First-principles data

| Compound | Case | Method | Remark | Bader charge on the reacting F atom in the transition state [e] | Bader charge on the reacting Hf atom in the transition state [e] | Bader charge on the reacting Sn atom in the transition state [e] | Bader charge on the reacting Cl atom in the transition state [e] |
|---|---|---|---|---|---|---|---|
| a-HfF₄ | ligand transfer F* + SnCl4 → Cl* + SnFCl3, which hands Cl to a top Hf atom (originally bonded to 6 F), 1.39 nm^2 surface supercell | r2SCAN+rVV10 | one site of one small amorphous model | -0.74 | 2.84 | 2.25 | -0.62 |